DFT results

LDA+SOC gives a slab cut parallel to the (112̄0) plane of BaGeAs (~9 Å thick) a workfunction of 3.38 eV.
MACE-MPA-0 (machine-learned potential) gives zircon-type thulium vanadate (100) (3.5 Å slab) a γ_surf of 0.70 J/m².
DFT (r2SCAN) gives monoclinic ZnInGeAs₃ (010) (space group Cm, monoclinic) (4.1 Å slab) a γ_surf of 0.49 J/m².
HISS predicts that the (110) surface of Rh2NiGe (space group Fm-3m) (6.2 Å film) has a calculated band-gap energy of 0.00 eV.
r2SCAN+rVV10 predicts that orthorhombic NbRh₃Co₃Al (space group Amm2, orthorhombic) has a density of electronic states g(E) within roughly 0.4 eV on either side of the Fermi level of 0.964 states/eV per atom.
HSE12s predicts that As substituting for Te (site 2 of 3) in MoTe2 (space group P-6m2) (2.38% As) has a calculated largest energy gap near the Fermi level of 0.796 eV, a calculated E_LUMO − E_HOMO of 0.293 eV, a net magnetic moment of the simulation cell (spin only) of 1 Bohr magnetons and a maximum spin magnetic moment on a single atom of 0.590 Bohr magnetons. In the lab, undoped MoTe2 (2H) shows a band gap of 1.0 eV (indirect).
r2SCAN+rVV10 predicts that Ni substituting for Ag in RbAgZnSe2 (space group C2/m) (1 in 6) has a substitutional energy of 0.83 eV.
DFT (PBEsol) predicts that the (100) surface of RbAgO2 (space group C2/c) (9.8 Å film) has a γ_surf of 0.44 J/m².
DFT (PBEsol) gives a neutral Mg-on-Sn antisite in MgLaSn (space group P4/nmm) (24-atom cell, from the pure elements) a defect formation enthalpy ΔH_f of 2.07 eV.
r2SCAN+SOC gives a 2D sheet of Nb₂CSe₂ a density of electronic states g(E) within roughly 0.4 eV on either side of the Fermi level of 0.235 states/eV per atom.
HISS predicts that orthorhombic silicon dichloride (space group Pnma, orthorhombic) has a calculated largest energy gap near the Fermi level of 3.233 eV and a calculated E_LUMO − E_HOMO of 3.233 eV.
HSE03 predicts that the neutral V_{Ag} defect (next to 2 Ag and 11 Co) in monoclinic Co₅NiAg₂ (space group Cm, monoclinic) (calculated in a cell of 24 atoms) has a density of electronic states g(E) within roughly 0.4 eV on either side of the Fermi level of 0.306 states/eV per atom, a spin polarisation in the vicinity of the Fermi level of -26.86 %, a net magnetic moment of the simulation cell (spin only) of 32.05 Bohr magnetons and a maximum spin magnetic moment on a single atom of 2.152 Bohr magnetons.